Hf4ZnAlN2 [P-6m2], (11-20) surface, 6.4 Å film | r²SCAN | electronic density of states near the Fermi level (within about 0.2 eV): 0.534 states/eV per atom
SrNi<sub>2</sub>Ga<sub>2</sub> [P4/nmm] | r²SCAN | electronic density of states near the Fermi level (within about 0.2 eV): 0.608 states/eV per atom
NiAlP [F-43m], (110)-oriented surface, thickness t = 15.4 Å | GGA-PBEsol | electronic density of states near the Fermi level (within about 0.2 eV): 0.214 states/eV per atom
ScNiP [Pnma], (001)-oriented surface, thickness t = 3.5 Å | TASK | electronic density of states near the Fermi level (within about 0.2 eV): 0.573 states/eV per atom
dizirconium silicide (Zr<sub>2</sub>Si) [I4/mmm] | HSE06 | electronic density of states near the Fermi level (within about 0.2 eV): 0.500 states/eV per atom
Y<sub>3</sub>Sb<sub>2</sub>S [P-3m1] | r2SCAN+rVV10 | electronic density of states near the Fermi level (within about 0.2 eV): 0.272 states/eV per atom
RuPt<sub>2</sub>Au [R-3m], (11-20)-oriented surface, thickness t = 8.3 Å | r²SCAN | electronic density of states near the Fermi level (within about 0.2 eV): 1.351 states/eV per atom
Ti<sub>2</sub>NbSi<sub>6</sub> [C222], (001)-oriented surface, thickness t = 19.7 Å | r²SCAN | electronic density of states near the Fermi level (within about 0.2 eV): 0.415 states/eV per atom
Pt<sub>3</sub>Pd<sub>2</sub>Zn<sub>4</sub> [P-3m1], (11-20)-oriented surface, thickness t = 4.3 Å | GGA-PBEsol | electronic density of states near the Fermi level (within about 0.2 eV): 0.432 states/eV per atom
Y<sub>5</sub>RhAu<sub>4</sub> [P4/mmm] | r²SCAN | electronic density of states near the Fermi level (within about 0.2 eV): 0.574 states/eV per atom
La<sub>2</sub>Sb [I4/mmm], (100)-oriented surface, thickness t = 4.6 Å | GGA-PBEsol | electronic density of states near the Fermi level (within about 0.2 eV): 1.832 states/eV per atom
Zr<sub>5</sub>Mo [P4/mmm], (110)-oriented surface, thickness t = 4.7 Å | HSE06 | electronic density of states near the Fermi level (within about 0.2 eV): 1.044 states/eV per atom
Ir<sub>2</sub>CoZn [P4mm], (110)-oriented surface, thickness t = 5.7 Å | GGA-PBEsol | electronic density of states near the Fermi level (within about 0.2 eV): 1.293 states/eV per atom | spin polarization near E<sub>F</sub>: -19.05 % | highest spin magnetic moment among all atomic sites: 1.470 μB
CaPt<sub>2</sub>Ga<sub>2</sub>, (100)-cut slab, with a thickness of about 8 Å, orientation given in the ordered crystal's own axes | r2SCAN-L | electronic density of states near the Fermi level (within about 0.2 eV): 0.429 states/eV per atom
Mg<sub>3</sub>Ag<sub>3</sub>Zn<sub>2</sub> [Immm], (100)-oriented surface, thickness t = 8.3 Å | HSEsol (remark: doubtful) | electronic density of states near the Fermi level (within about 0.2 eV): 0.189 states/eV per atom
ScPd6Ga2 [C2/m] | r2SCAN+SOC | electronic density of states near the Fermi level (within about 0.2 eV): 0.389 states/eV per atom
hexagonal Ti<sub>3</sub>Sn | r2SCAN-L | electronic density of states near the Fermi level (within about 0.2 eV): 1.101 states/eV per atom
Sr<sub>2</sub>Ca<sub>2</sub>Zn<sub>3</sub> [R-3m] | HSE06 | electronic density of states near the Fermi level (within about 0.2 eV): 0.559 states/eV per atom
UCuC<sub>2</sub> [P4/nmm] | GGA-PBEsol | electronic density of states near the Fermi level (within about 0.2 eV): 0.790 states/eV per atom | spin polarization near E<sub>F</sub>: 51.21 % | highest spin magnetic moment among all atomic sites: 0.586 μB
CuAl<sub>4</sub> [R-3m], (11-20)-oriented surface, thickness t = 11.2 Å | LDA | electronic density of states near the Fermi level (within about 0.2 eV): 0.397 states/eV per atom
Ti6CSb2 [Fm-3m], (101) surface, 19.1 Å film | HISS | electronic density of states near the Fermi level (within about 0.2 eV): 0.544 states/eV per atom
Mn<sub>3</sub>Fe<sub>4</sub> [R3m], (11-20)-oriented surface, thickness t = 6.1 Å | r²SCAN (remark: not the ground state) | electronic density of states near the Fermi level (within about 0.2 eV): 0.685 states/eV per atom | spin polarization near E<sub>F</sub>: -60.10 % | highest spin magnetic moment among all atomic sites: 4.228 μB
MgScPt [P-62m], (10-10) surface, 18.4 Å film | r²SCAN | electronic density of states near the Fermi level (within about 0.2 eV): 0.703 states/eV per atom
ZrCo2P2 [P-3m1], (11-20) surface, 5.4 Å film | GGA-PBEsol | electronic density of states near the Fermi level (within about 0.2 eV): 0.923 states/eV per atom
Ti6Al2C [Fm-3m], (111) surface, 18.9 Å film | r²SCAN | electronic density of states near the Fermi level (within about 0.2 eV): 0.855 states/eV per atom | spin polarization near E<sub>F</sub>: -40.54 % | highest spin magnetic moment among all atomic sites: 0.802 μB
TiNbCAs [P-3m1], (11-20)-oriented surface, thickness t = 4.9 Å | r²SCAN | electronic density of states near the Fermi level (within about 0.2 eV): 0.506 states/eV per atom
YZrAs [P4/nmm], (100)-oriented surface, thickness t = 10.2 Å | vdW-DF-cx | electronic density of states near the Fermi level (within about 0.2 eV): 1.077 states/eV per atom
NbRuCo, (11-20)-cut slab, with a thickness of about 8 Å | optPBE-vdW | electronic density of states near the Fermi level (within about 0.2 eV): 0.795 states/eV per atom
VW [Imma], (001) surface, 17.4 Å film | r²SCAN | electronic density of states near the Fermi level (within about 0.2 eV): 0.867 states/eV per atom
TiTa<sub>2</sub>Ge<sub>6</sub>, (001)-cut slab, ~14 Å thick ({0001} of the parent hexagonal lattice), outermost Ta replaced by Zr | GGA-PBEsol | electronic density of states near the Fermi level (within about 0.2 eV): 0.499 states/eV per atom
thorium mononitride (ThN), (001)-cut slab, thickness of about 13 Å, with substitution of the outermost Th by Zr | HSE06 | electronic density of states near the Fermi level (within about 0.2 eV): 0.336 states/eV per atom
La<sub>2</sub>FeGe<sub>4</sub> [Amm2] | HSE06 | electronic density of states near the Fermi level (within about 0.2 eV): 0.272 states/eV per atom | spin polarization near E<sub>F</sub>: -11.02 % | highest spin magnetic moment among all atomic sites: 2.643 μB